DFT results

Q: What does RPBE + harmonic transition-state theory on rescaled r2SCAN geometries and vibrations give for Br migration by the interstitial mechanism in NiAl in Pm-3m (remark: not checked against measurements; the small cell strains the interstitial, raising its energy; the small cell strains the saddle, raising its energy; most of the impurity would be trapped at vacancies, so a measured diffusivity would be lower)?
A: The log10 of the diffusivity in m²/s (100 °C) is -11.7, the log10 of the diffusivity in m²/s (400 °C) is -9.7, the log10 of the diffusivity in m²/s (800 °C) is -8.8, the activation energy of diffusion (Arrhenius slope at 400 °C) is 0.34 eV and the log10 of the diffusion prefactor D0 in m²/s (400 °C) is -7.2.

Task: estimate the RPBE result for an individual Mo adatom on Co(0001) in the presence of 0.25 ML of coadsorbed N (remark: the same calculation in r2SCAN+rVV10 missed its lab check on metal adatoms; the added element's arrangement is assumed; one such structure, met by chance).
Answer: adsorption energy from the free atom, once it has entered or rearranged the surface -5.243 eV

Q: What does CCSD(T)//ωB97X-D3(BJ) give for the gas-phase dissociative electron attachment e⁻ + CrOF2 → CrF2 + O⁻ (remark: not checked against measurements; some of this molecule's thresholds have a large triples correction)?
A: The thermochemical threshold energy at 0 K is 3.76 eV.

Q: What does rev-vdW-DF2//r2SCAN+rVV10 give for (cyclopentadienyl)tris(dimethylamido)hafnium adsorbed on a full inhibitor layer of methanesulfonic acid (bound by MeSO3H → CH3SO3* + ½ H2; 5.7 per nm²), less one molecule per cell, on bare Ru(0001) (1.57 nm² cell) (remark: not checked against measurements)?
A: The molecular adsorption energy (negative if bound) is -0.57 eV.

Task: estimate the CCSD(T)//ωB97X-D3(BJ) result for the gas-phase dissociation GaCl2(OMe) → GaCl2 + OCH3 (remark: not checked against measurements).
Answer: bond dissociation energy at 0 K 3.81 eV

Task: estimate the HSE06 on r2SCAN geometries result for an O atom (bonded to 2 In, 1 Ga and 1 Zn; 3.84 Å from the defect) at interstitial H (charge -1; as a hydroxyl; nearest metals Ga at 2.4 Å, Zn at 2.6 Å, In at 2.7 Å, Ga at 2.8 Å and In at 2.9 Å) in a-In–Ga–Zn–O with cation ratio In:Ga:Zn = 3:2:1 (remark: such values missed their lab check; a learned potential made the glass; it may ionize in a larger cell; metals trap two of the electrons, and in HSE06 such forms are almost never as stable as charge +1).
Answer: quadrupole coupling C_Q of ¹⁷O -1.68 MHz

Q: What does DFT (r2SCAN) give for an In atom (bonded to 6 O; 3.46 Å from the defect) at an O vacancy (charge 0; the missing O was bonded to 3 In and 1 Ga; nearest metals In at 2.0 Å, In at 2.1 Å, In at 2.3 Å, Ga at 2.6 Å and In at 3.5 Å) in a-In–Ga–Zn–O with cation ratio In:Ga:Zn = 5:1:3 (remark: such values missed their lab check, which had only other elements; a learned potential made the glass; it may ionize in a larger cell)?
A: The quadrupole coupling C_Q of ¹¹⁵In is -152 MHz and the field-gradient asymmetry η is 0.72.

Q: What does scalar-relativistic LDA give for a pair of neutral Ba and Hf atoms in vacuum (lowest electronic state found, relative to the separate atoms) (remark: not checked against measurements)?
A: The interaction energy (0.4 Å apart) is 8497.2 eV, the interaction energy (0.45 Å apart) is 5858.5 eV, the interaction energy (0.5 Å apart) is 4176.8 eV, the interaction energy (0.6 Å apart) is 2274.2 eV, the interaction energy (0.7 Å apart) is 1295.0 eV and the interaction energy (0.8 Å apart) is 765.8 eV.